DFT results

crystal; space group; case; theory; result
cubic NiAlP (nickel aluminum phosphide); F-43m; -; WC; "density of states within about 0.2 eV of the Fermi level 0.185 states/eV per atom; mean Fermi velocity 4.880 10⁵ m/s"
monoclinic Ni-Ti compound NiTi; P21/m; -1% uniaxial strain along [100]; TASK; "density of states within about 0.2 eV of the Fermi level 0.418 states/eV per atom; mean Fermi velocity 3.021 10⁵ m/s"
AgCoZnGa; F-43m; on the lattice of IrCoZnGa; MS-PBEl; "density of states within about 0.2 eV of the Fermi level 0.216 states/eV per atom; mean Fermi velocity 9.580 10⁵ m/s; spin polarisation near the Fermi level 9.38 %; largest spin moment on one atom 1.421 μB"
orthorhombic Nb-Sn compound Nb5Sn; Cmmm; -; HISS; density of states within about 0.2 eV of the Fermi level 0.556 states/eV per atom
orthorhombic Ti-Ir-Cu compound TiIrCu; Cmcm; at 7.5 GPa; LDA (VWN); density of states within about 0.2 eV of the Fermi level 0.524 states/eV per atom
tetragonal Ta-W-Ru compound Ta2WRu2; I4mm; on the lattice of Ta2WMo2; mBEEF; density of states within about 0.2 eV of the Fermi level 1.294 states/eV per atom
AlZn; I41/amd; -; HISS; "density of states within about 0.2 eV of the Fermi level 0.259 states/eV per atom; mean Fermi velocity 17.45 10⁵ m/s"
rhombohedral MnSc2O (manganese scandium oxide); R3m; -; r2SCAN+rVV10; "density of states within about 0.2 eV of the Fermi level 0.558 states/eV per atom; mean Fermi velocity 2.927 10⁵ m/s; spin polarisation near the Fermi level -19.66 %; largest spin moment on one atom 3.740 μB"
cubic Pt-Pd-Cu compound PtPdCu2; Fm-3m; -; TM; "density of states within about 0.2 eV of the Fermi level 1.225 states/eV per atom; mean Fermi velocity 2.287 10⁵ m/s"
η-Hf3N2; R-3m; -; DFT-LDA; density of states within about 0.2 eV of the Fermi level 0.387 states/eV per atom
rhombohedral V2RhC (vanadium rhodium carbide); R-3m; -; HISS; "density of states within about 0.2 eV of the Fermi level 0.539 states/eV per atom; mean Fermi velocity 4.244 10⁵ m/s"
hexagonal La-Al-Sn compound LaAlSn; P-6m2; -; GGA-PBEsol; density of states within about 0.2 eV of the Fermi level 0.218 states/eV per atom